DFT results

Compound; Symmetry; System; Method; Remark; Result
Ni2Al5; C2/c; (001) surface, 16.5 Å film; DFT (r2SCAN); -; density of states within about 0.2 eV of the Fermi energy 0.354 states/eV per atom
AlCu2InS4; I-42m, no. 121; -; DFT (r2SCAN); -; average volume per atom 19.7 Å3/atom
GeLi2RaSeTe3; Cm, no. 8; -; hybrid DFT (HSE06); -; "mean nearest-neighbour (NN) distance of selenium for a coordination number of 3 2.562 Å; mean nearest-neighbour (NN) distance of tellurium for a coordination number of 3 2.779 Å"
BaAuGe; P-6m2; -; DFT (r2SCAN); -; average volume per atom 28.3 Å3/atom
Ga9Hf2Sc; P4/mmm, no. 123; neutral gallium-on-scandium antisite defect, 48-atom cell; r2SCAN+D3(BJ)-ATM; -; density of states within about 0.4 eV of the Fermi energy 0.342 states/eV per atom
FeNiPt2; P4/mmm, no. 123; nickel-site indium, 1 in 8; AM05; -; "density of states within about 0.4 eV of the Fermi energy 1.004 states/eV per atom; spin polarisation in the vicinity of the Fermi level -59.18 %; maximum local spin moment 3.156 μ_B"
SrPO3F; P21/c; S substituting for F, 1 in 4; r2SCAN+D4; -; "cell spin magnetic moment 1 μ_B; maximum local spin moment 0.471 μ_B"
Cl4Cs2I2Te; I4/mmm, no. 139; -; DFT (PBEsol); -; bulk modulus K 11 GPa
CoNi2; -; thin (0001)-oriented layer, about 12 Å thick ({111} on the underlying cubic axes), with Fe for the outermost Ni; DFT (PBEsol); -; magnetization M 1.56 μ_B/atom
AtCs4O5; I4, no. 79; neutral interstitial oxygen, 30-atom cell; DFT (PBEsol); doubtful: the average over energy may be far from the value at the Fermi level itself, and can even change the other way; density of states within about 0.4 eV of the Fermi energy 0.382 states/eV per atom
Bi2BrO4Sm; P4/mmm, no. 123; neutral bromine vacancy, 32-atom cell; DFT (PBEsol); -; "mean radial displacement of the defect's first coordination shell (positive outward) -0.001 Å; largest host-atom relaxation distance 0.029 Å"
Co2NiRh(11-20); P3m1, no. 156; 6.4 Å film; hybrid DFT (HSE06); -; "density of states within about 0.2 eV of the Fermi energy 0.241 states/eV per atom; spin polarisation in the vicinity of the Fermi level 10.19 %; maximum local spin moment 2.217 μ_B"
GaNZr2; R3m, no. 160; -; hybrid DFT (HSE06); doubtful: it includes the strain energy of another functional's geometry; heat of formation -1.23 eV per atom
half-Heusler GePtTi; F-43m, no. 216; -; DFT (PBEsol); -; "longitudinal wave speed cL in a polycrystal 5.006 km s⁻¹; vt (polycrystal) 2.524 km s⁻¹; θD from the mean sound velocity 325.8 K"
BaIrP; Cmce, no. 64; -; HLE17; -; density of states within about 0.4 eV of the Fermi energy 0.591 states/eV per atom
Pb4GeTe5; I4; (100) surface, 15.0 Å film; DFT (r2SCAN); -; surface energy σ 0.23 J/m²
Al6Co2Ni3Ru(1 0 0); P2/m, no. 10; 18.1 Å film; DFT (r2SCAN); -; magnetization M 0.11 μ_B/atom
Ca6OSn2; Fm-3m, no. 225; tin-site manganese, 1 in 8; DFT (r2SCAN); -; "lattice parameter a 9.862 Å; ⟨dNN⟩ (dopant site, 12-fold coordination) 3.517 Å; atomic volume change ΔΩ/Ω0 0.894 %"
AlMnSi; Pnma, no. 62; -; DFT (PBEsol); -; min. optical phonon freq. at Γ (imag. as negative) 166.8 cm^-1
BaSr3V2O8; Amm2; -; DFT (PBEsol); -; average volume per atom 13.3 Å3/atom
Zr2TiPt2NiGe3; Imm2; -; r2SCAN+rVV10; -; "hole effective mass mh* harmonically averaged over directions 0.498 m_e; enthalpy of mixing ΔH_mix from the Imm2 end members Ti3Pt2NiGe3 and Zr3Pt2NiGe3 14.86 meV/atom"
Au6BaSr2; -; thin (10-10)-oriented layer, about 7 Å thick ({11-20} on the underlying hexagonal axes), with Ag for the outermost Au; hybrid DFT (HSE06); -; density of states within about 0.2 eV of the Fermi energy 0.251 states/eV per atom
CaZn2Al2; Cmme; Ge substituting for Al (5-fold site), 1 in 12; DFT (r2SCAN); -; density of states within about 0.4 eV of the Fermi energy 0.300 states/eV per atom
YRhPt2; P4/mmm; neutral Y interstitial, 32-atom cell; HISS; doubtful: the cell, or its vacuum, may be too small for this result; density of states within about 0.4 eV of the Fermi energy 0.529 states/eV per atom